hybrid DFT (HSE06) gives C40 TaSi2 (#180) (pressure: 10 GPa) a theoretical band gap of 0.0 eV. In the lab, TaSi2 (P6222) at ambient pressure shows a band gap of 0 eV (a metal, no gap).
HSE06+D3 gives As2Se3 (#166) a theoretical band gap of 0.9 eV. As measured, As2Se3 (amorphous) has an optical gap of 1.76 eV (300 K, liquid quenched).
HSE06+D3(BJ) gives Ti2HgCl4 (#12) (pressure: 2 GPa) a theoretical band gap of 0.5 eV.
hybrid DFT (HSE06) predicts that W2V4C5Si (P3m1) has a theoretical band gap of 0.0 eV.
hybrid DFT (HSE06) predicts that ordered Sn0.25Si0.25Ge0.5 (#160) (+3% biaxial strain in (0001), no Poisson relaxation) has a theoretical band gap of 0.0 eV.
MS2 predicts that ScZrSnN (#186) (at the lattice parameters of ScTiSnN) has a theoretical band gap of 0.0 eV.
hybrid DFT (HSE06) gives phenacite-type Ge3N4 (-3% biaxial strain in (10-10), no Poisson relaxation) a theoretical band gap of 4.3 eV.
DFT (r2SCAN) predicts that In2AlPAs2 (#8) has a theoretical band gap of 1.1 eV.
DFT (LDA) predicts that Nb4Mo3Pt (#47) (biaxially strained by +4.5% in the (001) plane) has a theoretical band gap of 0.0 eV.
GW (G0W0@HSE06) predicts that ordered Ge0.25Si0.75 (#63) (biaxially strained by -1.5% in the (001) plane) has a theoretical band gap of 1.0 eV.
DFT (LDA) predicts that HfZrNbTe6 (#156) (+1.6% biaxial strain in (0001), no Poisson relaxation) has a theoretical band gap of 0.0 eV.
hybrid DFT (HSE06) predicts that La3Ag2Al (#164) has a theoretical band gap of 0.0 eV.
DFT (r2SCAN) predicts that PbSe2 (#140) (+1.5% strain applied along the [100] axis) (remark: doubtful: the gap is so narrow that the bands may be crossed or inverted) has a theoretical band gap of 0.0 eV.
HSE12s gives η-AuSn4 (#68) a theoretical band gap of 0.0 eV.
DFT (PBEsol) predicts that Ti6AlSn (#123) has a theoretical band gap of 0.0 eV.
rev-vdW-DF2 predicts that rutile VO2 (biaxially strained by -0.75% in the (110) plane) has a theoretical band gap of 0.0 eV. In the lab, unstrained VO2 (P21/c) shows a band gap of 0.6 eV (298 K).